## Ag8Re (space group I4/mmm, no. 139)
hybrid DFT (HSE06) results
calculated energy gap: 0.0 eV